Calculated properties

Formula	Space group	Functional	Result	lab value
sodium metazirconate	C2/m, monoclinic	r²SCAN	shear modulus μ 59 GPa; elastic modulus 146 GPa	-
calcium ferrite-type CaAl2O4	Pnma, orthorhombic	PBE0	calculated minimum direct band gap 7.52 eV; density 4.00 g/cm^3; energy above the convex hull of competing phases 43 meV atom⁻¹	CaAl2O4 (orthorhombic): density 2.98 g/cm³ (single crystal)